Simulation summary

RPBE//rev-vdW-DF2 gives the conversion of adsorbed CH<sub>2</sub>C(CH)CH<sub>2</sub> and adsorbed oxygen into adsorbed CH<sub>2</sub>C(C)CH<sub>2</sub> and adsorbed OH on Ru(10-15) (remark: not checked against measurements) a ΔE of reaction with adsorbates at infinite separation of -0.44 eV.

r2SCAN meta-GGA predicts that an extra Au atom in amorphous Ti37Al27C36 (relaxed from the largest voids, mean over sites) (remark: a learned potential made the glass) has a magnetic moment of Au at rest (not at a saddle point) of 0.0 μ_B and a shortest Au–X distance (X = any atom), relaxed geometry of 2.43 angstrom.

r²SCAN+rVV10 gives the reaction hexyne → C6H10(HO)* (in which the surface's Si-O bond parts, with what it took from the surface in brackets; hexyne = 3-hexyne) on a-SiO<sub>2</sub> with an OH site density of 4.1 sites/nm² (1.45 nm² cell) (remark: not checked against measurements; one patch of a glass that a learned potential made; the slab has a lower form) an annealed-surface reaction energy, separated reactants to adsorbed products of -0.95 eV.

r2SCAN meta-GGA gives an N dangling bond (backed by two Si) near the interface of Si3N4 on Si(001) (1.6 Å into the amorphous Si3N4 from interface 2, total charge +1, reaction: N-H → bare N + H in a nearby bond) (remark: one path at one site in one model; a carrier stays in the bands, so the reacting atoms have another charge; not checked against measurements) a forward activation energy of 3.04 eV.

LAK on r²SCAN geometries gives an In atom (bonded to 6 O; to 7 O without the defect; 3.28 Å from the defect) at interstitial H (charge -1; as a hydroxyl; nearest metals Ga at 2.4 Å, Ga at 2.5 Å, In at 2.7 Å, In at 2.7 Å and Ga at 2.7 Å) in a-In-Ga-O (cation ratio In:Ga = 1:1) (remark: such values missed their lab check, which had only other elements; a learned potential made the glass; metals trap two of the electrons, and in HSE06 such forms are almost never as stable as charge +1; includes a lasting rearrangement of the glass) a ¹¹⁵In quadrupole coupling C_Q (eQV_zz/h) of -165 MHz.

r2SCAN meta-GGA gives the O<sub>i</sub>-C<sub>Al</sub> associate in α-Al<sub>2</sub>O<sub>3</sub> in R-3c (charge -3, C1 symmetry, local vibrational mode: the 2nd highest of 3, mainly a stretch of O-C) a fraction of the mode's kinetic energy localized on the defect's C atom of 0.63, a fractional contribution to the kinetic energy of the mode from one oxygen atom located 1.27 Å from the defect carbon of 0.32, a fraction of the mode's kinetic energy localized on the defect's O atom of 0.02 and an inclination to the c axis of the motion of the carbon atom in the defect of 18 °.

rev-vdW-DF2//r²SCAN+rVV10 gives the removal of one surface atom as SiF4(g) on NH<sub>2</sub>/NH-bearing a-Si<sub>3</sub>N<sub>4</sub> + 6.9 HF(ads)/nm² in a rearranged geometry (1.16 nm² cell) (remark: not checked against measurements; a rebuilt layer, which a real surface needn't reach; an upper bound; one patch of a glass that a learned potential made) a removal energy of the most easily removed site found, with surface species providing any ligands of 3.95 eV.

r²SCAN+rVV10 predicts that polar orthorhombic (Pca21) ZrO2 with Mn on 3.12% of the cation sites and compensating vacancies on 1.56% of the O sites (stress-free, one quasi-random Zr31MnO63 cell) (remark: not checked against measurements) has a theoretical energy gap (counting any defect levels) of 2.05 eV.

optB88-vdW//r²SCAN+rVV10 gives the reaction O-[C5H13O2Si]* + Hf(NMe2)4 → O-Hf(NMe2)3* + [C5H13O2Si]NMe2 (Hf(NMe2)4 = tetrakis(dimethylamido)hafnium) at a full inhibitor layer of trimethoxy(propyl)silane (bound by Si(nPr)(OMe)3 + H* → SiC5H13O2* + CH4O; 2.0 per nm²) on amorphous WO3 with 4.1 OH per nm² (a model of tungsten's native oxide) (1.46 nm² cell) (remark: not checked against measurements; one patch of a glass that a learned potential made) a net reaction energy with reactants and products at infinite separation of -0.26 eV.

r2SCAN meta-GGA gives wurtzite ZnO with Cd on 41.7% of the cation sites (stress-free, one quasi-random Zn28Cd20O48 cell, single domain) (remark: not checked against measurements; the gap is narrow, which makes responses unsure) an elastic stiffness coefficient c11 (Voigt notation) of 169 GPa, an elastic stiffness coefficient c12 (Voigt notation) of 114 GPa, an elastic stiffness coefficient c13 (Voigt notation) of 104 GPa, an elastic stiffness coefficient c33 (Voigt notation) of 166 GPa and an elastic stiffness coefficient c44 (Voigt notation) of 27 GPa.

transition-state theory on CCSD(T)//PBE0-D3(BJ) gives the gas-phase reaction GaH2(OMe) → GaH + MeOH (remark: not checked against measurements) a log10 of the high-pressure-limit rate constant in s⁻¹ at 200 °C of -12.2, a log10 of the high-pressure-limit rate constant in s⁻¹ at 300 °C of -7.7 and a log10 of the high-pressure-limit rate constant in s⁻¹ at 400 °C of -4.5.

r²SCAN+rVV10 gives wurtzite AlN with Zn on 8.33% of the cation sites and Ge on 8.33% of the cation sites (stress-free, one quasi-random Al40Zn4Ge4N48 cell) an average Bader charge per Al atom of 2.50 e, an average Bader charge per Zn atom of 1.10 e, an average Bader charge per Ge atom of 2.07 e and an average Bader charge per N atom of -2.35 e.

PBE0-D3(BJ)/SMD//B3LYP-D4 with 12 explicit outer waters predicts that the formation of [Ga(C<sub>3</sub>H<sub>10</sub>N<sub>2</sub>)(H<sub>2</sub>O)<sub>4</sub>]³⁺ from [Ga(H<sub>2</sub>O)<sub>6</sub>]³⁺ and C<sub>3</sub>H<sub>10</sub>N<sub>2</sub> in aqueous solution with release of 2 H<sub>2</sub>O (ligand, in any protonation state: 1,3-diaminopropane) (remark: the same calculation in ωB97M-V/SMD missed its lab check; the method's mean absolute error on like measurements is 2.2 log units) has a log₁₀ K<sub>bind</sub> (25 °C) of 10.8.

r²SCAN+rVV10 gives the reaction Si-O + HCl → Si-Cl + H-O of one molecule with one Si-O bond in organosilica glass (SiCOH) with Si:CH3 = 3:2 (model composition Si<sub>27</sub>C<sub>18</sub>O<sub>45</sub>H<sub>54</sub>) (at one 1.63 Å bond picked for a low transition state, with the attacked Si bonded to 3 O and 1 C, and the leaving O to 2 Si at an angle of 140° to the bond) (remark: the glass is a bond-switching model) a ZPVE contribution to the reactant-complex energy (w.r.t. the infinitely separated molecule and glass) of 0.05 eV and a ZPVE contribution to the reaction energy ΔE<sub>r</sub> (w.r.t. the gas-phase reactant and guest-free glass) of 0.13 eV.

ωB97M-V/SMD//B3LYP-D4 predicts that the aqueous cleavage of the Si-N bond of Si(OH)3-N(SiH3)2 (a cluster model of silicon nitride) by acid hydrolysis with H3O⁺ (3 further explicit waters, etchant at 1 mol/L, associative path) (remark: this method missed its lab check; ωB97M-V's Si-N barriers are far below those from measured etch rates) has a ΔG‡ at 25 °C (maximum rise in G from the reactants or any prior minimum) of 67.5 kJ/mol, a decadic logarithm of the Eyring–Polanyi rate per bond in s⁻¹ at 25 °C with etchant at 1 mol dm⁻³ of 1.0 and a decimal logarithm of the second-order Eyring rate coefficient per bond in dm³ mol⁻¹ s⁻¹ at 25 °C and infinite dilution of 1.0.

r²SCAN+rVV10 gives an unsupported (001) nanosheet comprising 8 cationic layers of antipolar Pbca-Hf<sub>0.5</sub>Zr<sub>0.5</sub>O<sub>2</sub> (indexed on a 10.0 × 5.2 × 5.1 Å cell, Hf and Zr in alternate planes, bare) (remark: not checked against measurements; rough) a singlet-to-triplet excitation energy of 4.3 eV.